compound; space group; system; functional; remark; result
InLa5S4; #87; -; DFT (PBEsol); -; "shear modulus 37 GPa; Young's modulus 95 GPa"
Sn3Te2Se; #62; -; r²SCAN+rVV10; -; calculated band gap 0.31 eV
Cd6InSb4I3; I-4m2; -; r²SCAN+rVV10; -; "lattice thermal conductivity along a at 300 K by the Boltzmann equation in r2SCAN 1.00 W/(m K); lattice thermal conductivity along b at 300 K by the Boltzmann equation in r2SCAN 1.00 W/(m K); lattice thermal conductivity along c at 300 K by the Boltzmann equation in r2SCAN 0.57 W/(m K); free path beyond which half of the heat is carried at 300 K by the Boltzmann equation in r2SCAN 11.0 nm; mean lattice thermal conductivity with one isotope of each element at 300 K by the Boltzmann equation in r2SCAN 0.87 W/(m K); share of the heat-carrying phonons' scattering that is by four-phonon collisions at 300 K by the Boltzmann equation in r2SCAN 32.0 %"
zinc-blende MgSe; F-43m; -; r²SCAN+rVV10; -; "shear modulus 17 GPa; Young's modulus 46 GPa"
CuNaB3Se; #139; (001) surface; r2SCAN meta-GGA; may be polar; surface energy 1.26 J/m²
PrNa3N; #129; -; r2SCAN meta-GGA; -; formation energy -0.56 eV per atom
Ba6LaYB6O18; #148; temperature: 300; Boltzmann equation in r²SCAN; -; "mean lattice thermal conductivity in r2SCAN at 300 K 1.32 W/(m K); lattice thermal conductivity in its worst direction at 300 K by the Boltzmann equation in r2SCAN 1.27 W/(m K); ratio of the best direction's lattice thermal conductivity to the worst's at 300 K by the Boltzmann equation in r2SCAN 1.13; mean width of the phonons, as a share of their frequency, at 300 K by the Boltzmann equation in r2SCAN 3.84 %; share of the lattice thermal conductivity that is tunnelling between modes at 300 K by the Boltzmann equation in r2SCAN 25.55 %"
AlZn6Cu6; #42; (010) surface; r2SCAN meta-GGA; -; surface energy 1.36 J/m²
Cr3Tm9Sb4O28; #3; -; r²SCAN+U; -; "density 8.23 g/cm³; energy above competing phases 6 meV/atom"
TbCuS2; P21/c; -; Boltzmann equation in the hybrid HSE06; -; "share of the lattice thermal conductivity that is tunnelling between modes at 300 K by the Boltzmann equation in HSE06 13.00 %; ratio of the best direction's lattice thermal conductivity to the worst's at 300 K by the Boltzmann equation in HSE06 1.26; lattice thermal conductivity in its worst direction at 300 K by the Boltzmann equation in HSE06 1.70 W/(m K); mean width of the phonons, as a share of their frequency, at 300 K by the Boltzmann equation in HSE06 4.50 %; mean lattice thermal conductivity in HSE06 at 300 K 1.9 W/(m K)"
BeTm2B3C2; #26; -; r2SCAN meta-GGA; -; formation energy -0.57 eV per atom
ZnCd2MgSb4; #4; temperature: 300; derived from AMSET without the carriers' screening of phonons (r²SCAN's bands fitted to HSE06's, with spin-orbit coupling), and from the phonons' Boltzmann equation (r²SCAN); -; peak figure of merit with electrons at 600 K for the lattice scaled from 300 K 2.32
YMgHf2N4; Imma; -; r²SCAN, for the best-conducting or the mean polarisation; -; energy of the lowest plasmon for the best-conducting or the mean polarisation 1.91 eV
TiHf3Pb4O12; #6; -; HSE06 hybrid DFT; -; calculated band gap 3.91 eV
NbNaO2; #194; temperature: 300; HSE06 hybrid DFT; -; lattice thermal conductivity along c at 300 K by the Boltzmann equation in HSE06 8.41 W/(m K)
GaMg; #136; -; r2SCAN meta-GGA; -; net magnetic moment 0.00 μB per atom
HfTa2O6; P42/mnm; -; r²SCAN, harmonic; -; "lowest optical phonon at Γ (negative if imaginary) by r2SCAN -226 cm⁻¹; highest phonon at Γ without the LO shift by r2SCAN 864 cm⁻¹; lowest phonon among the waves that double the cell (negative if imaginary) by r2SCAN -214 cm⁻¹; most imaginary phonon (negative, or 0 if there is none) by r2SCAN -226 cm⁻¹; top of the phonon spectrum by r2SCAN 891 cm⁻¹"
BiSbS3; #12; -; r2SCAN meta-GGA; -; "electron mass in the lightest direction 0.25 mₑ; electron mass in the heaviest direction 2.36 mₑ; density-of-states mass of the electrons 0.87 mₑ; electrons' distance to the next band at their edge 0.24 eV; electrons' least distance to the next band, among the states near their edge 0.09 eV; distance from the electrons' edge to the other spin's 0.00 eV"
lithium perrhenate; #88; -; r²SCANh; -; static dielectric constant 12.1
NbV2O6; Pc; -; r²SCAN+U with the gap of HSE06, with independent particles; -; "film's extinction coefficient k at 193 nm 1.42; film's refractive index n at 193 nm 2.32"
LiSr2InB4O10; P21/c; -; HSE06, on the structure from r²SCAN; -; electronic permittivity in HSE06 2.84
Sc2Ba4NaB8O18Cl3; #102; -; r²SCAN, of the electrons alone, at long wavelengths; -; "birefringence 0.018; refractive index 1.695"
Rb5AlO4; Pca21; -; HSE06 hybrid DFT; -; calculated band gap 2.88 eV
Pb3As4O9; #160; (21-31) surface; r2SCAN meta-GGA; -; surface energy 0.39 J/m²